Simulation summary

Calculations on an O atom (bonded to 1 In and 3 Zn at 1.90 to 2.32 Å) in amorphous InGaZnO4 cooled from the melt at 3 K/ps (pristine, quenched model 3) with r2SCAN (remark: such values missed their lab check; a learned potential made the glass) yield a C_Q(¹⁷O) of -1.42 MHz and an EFG asymmetry parameter η of 0.26.